{"formula": "Zr2InC MAX phase", "xc": "hybrid DFT (HSE06)", "bulk modulus [GPa]": 129, "measured": "bulk modulus 127 GPa (MAX phase)"}
{"formula": "P3Cl14Br", "sg": "I4/m", "case": "-3% uniaxial strain along [110], other dimensions held", "xc": "DFT (PBEsol)", "electron effective mass [m_e]": 0.57}
{"formula": "Ti3MoNi4", "sg": "R-3m", "xc": "MACE-MPA-0 (machine-learned potential)", "bulk modulus [GPa]": 162}
{"formula": "Sc2C", "sg": "P-3m1", "case": "-2.25% biaxial strain in the (0001) plane", "xc": "hybrid DFT (HSE06)", "theoretical band gap [eV]": 0.00}